Computed values

Within PBE0-D3(BJ)//ωB97X-D3(BJ), the gas-phase ion-pair formation e⁻ + Ir(CO)(CNMe) → Ir(CO)⁺ + CNMe⁻ (as loosely held pieces) + e⁻ (CNMe: methyl isocyanide) (remark: not checked against measurements) is found to have a thermochemical threshold at 0 K of 11.35 eV.
the ion-pair process [CuBr]2(g) + e⁻ → CuBr⁺(g) + CuBr⁻(g) + e⁻ was studied in PBE0-D3(BJ)//ωB97X-D3(BJ) (remark: not checked against measurements), where its thermochemical threshold at 0 K equals 10.34 eV.
Within PBE0-D3(BJ)//ωB97X-D3(BJ), the gas-phase dissociative electron attachment e⁻ + SnMeI → SnI⁻ + CH3 (remark: not checked against measurements) is found to have a thermochemical threshold at 0 K of 0.72 eV.
Within r²SCAN-D4//ωB97X-D3(BJ), electron-attachment-induced N2 loss from gas-phase Ru(CO)2(N2) giving Ru(CO)2⁻ (remark: not checked against measurements) is found to have a thermochemical threshold at 0 K of -0.50 eV.
Cl⁻ production by DEA to gas-phase BCl2I with BClI as the neutral fragment was studied in PBE0-D3(BJ)//ωB97X-D3(BJ) (remark: not checked against measurements), where its thermochemical threshold at 0 K equals 1.43 eV.
Within B2GP-PLYP-D3(BJ)//ωB97X-D3(BJ), neutral loss of NiPr2 on electron ionization of gaseous SiF3(NiPr2) (products: SiF3⁺ + NiPr2 + 2 e⁻) (remark: not checked against measurements) is found to have a thermochemical threshold at 0 K of 13.60 eV.
Within B2GP-PLYP-D3(BJ)//ωB97X-D3(BJ), dissociative electron ionisation of an isolated IrCl molecule (products: Ir, Cl⁺, 2 e⁻) (remark: not checked against measurements) is found to have a thermochemical threshold at 0 K of 16.35 eV.
the gas-phase dissociative ionization e⁻ + HfClBr2 → HfClBr⁺ + Br + 2 e⁻ was studied in ωB97M-V//ωB97X-D3(BJ) (remark: not checked against measurements), where its thermochemical threshold at 0 K equals 11.89 eV.
Within B2GP-PLYP-D3(BJ)//ωB97X-D3(BJ), the gas-phase ion-pair formation e⁻ + ScCl3(C2H4) → ScCl3⁻ + C2H4⁺ + e⁻ (remark: not checked against measurements) is found to have a thermochemical threshold at 0 K of 9.37 eV.
Within ωB97M-V//ωB97X-D3(BJ), electron-attachment-induced NH2 loss from gas-phase PH2(NH2) giving PH2⁻ (remark: not checked against measurements) is found to have a thermochemical threshold at 0 K of 2.04 eV.
the gas-phase dissociative electron attachment e⁻ + SiBr3I → SiBr2I + Br⁻ was studied in CCSD(T)//ωB97X-D3(BJ) (remark: not checked against measurements), where its thermochemical threshold at 0 K equals 0.42 eV.
Within ωB97M-V//ωB97X-D3(BJ), the gas-phase dissociative ionization e⁻ + RhF(CO)3 → RhF(CO)2 + CO⁺ + 2 e⁻ (remark: not checked against measurements) is found to have a thermochemical threshold at 0 K of 15.41 eV.
the gas-phase dissociative ionization e⁻ + WF5(OtBu) → WF5⁺ + OtBu + 2 e⁻ was studied in B2GP-PLYP-D3(BJ)//ωB97X-D3(BJ) (remark: not checked against measurements), where its thermochemical threshold at 0 K equals 13.36 eV.
Within B2GP-PLYP-D3(BJ)//ωB97X-D3(BJ), the ionizing collision of an electron with a free BeCl2 molecule producing BeCl + Cl⁺ + 2e (remark: not checked against measurements) is found to have a thermochemical threshold at 0 K of 18.33 eV.
the gas-phase dissociative ionization e⁻ + SnH2Cl → SnH2⁺ (as loosely held pieces) + Cl + 2 e⁻ was studied in B2GP-PLYP-D3(BJ)//ωB97X-D3(BJ) (remark: not checked against measurements), where its thermochemical threshold at 0 K equals 10.42 eV.
the gas-phase dissociative ionization e⁻ + SiEtCl2 → SiCl2⁺ + C2H5 + 2 e⁻ was studied in CCSD(T)//ωB97X-D3(BJ) (remark: not checked against measurements), where its thermochemical threshold at 0 K equals 11.50 eV.
Within CCSD(T)//ωB97X-D3(BJ), the gas-phase dissociative electron attachment e⁻ + IMe → C5H7N2 (SMILES [CH2]n1[c-][n+](C)cc1) + H⁻ (parent molecule: 1,3-dimethylimidazol-2-ylidene) (remark: not checked against measurements) is found to have a thermochemical threshold at 0 K of 3.34 eV.
the gas-phase dissociative electron attachment e⁻ + BBr3(PMe3) → BBr2(PMe3)⁻ + Br was studied in B2GP-PLYP-D3(BJ)//ωB97X-D3(BJ) (remark: not checked against measurements), where its thermochemical threshold at 0 K equals 3.54 eV.
Within B2GP-PLYP-D3(BJ)//ωB97X-D3(BJ), the gas-phase DEA reaction GeH(SiH3) + e⁻ → Ge(SiH3)⁻ + H (remark: not checked against measurements) is found to have a thermochemical threshold at 0 K of 1.24 eV.
the gas-phase ion-pair dissociation e⁻ + AlCl3(PH3) → AlCl2(PH3)⁺ + Cl⁻ + e⁻ was studied in ωB97M-V//ωB97X-D3(BJ) (remark: not checked against measurements), where its thermochemical threshold at 0 K equals 7.88 eV.
the gas-phase EI fragmentation CHFBr + e⁻ → [CHBr]⁺ + F + 2e⁻ was studied in ωB97M-V//ωB97X-D3(BJ) (remark: not checked against measurements), where its thermochemical threshold at 0 K equals 13.81 eV.
Within PBE0-D3(BJ)//ωB97X-D3(BJ), the gas-phase dissociative ionization e⁻ + GeMe3(dmae) → GeMe2(dmae) + CH3⁺ + 2 e⁻ (dmae: 2-dimethylaminoethoxo) (remark: not checked against measurements) is found to have a thermochemical threshold at 0 K of 13.20 eV.
the gas-phase dissociative electron attachment e⁻ + InMe3(NMe3) → InMe3⁻ + NMe3 was studied in r²SCAN-D4//ωB97X-D3(BJ) (remark: not checked against measurements), where its thermochemical threshold at 0 K equals 0.47 eV.
Within PBE0-D3(BJ)//ωB97X-D3(BJ), the dissociative (e,2e) ionization of gas-phase SeO2(OH) to OH⁺ and neutral SeO2 (remark: not checked against measurements) is found to have a thermochemical threshold at 0 K of 14.14 eV.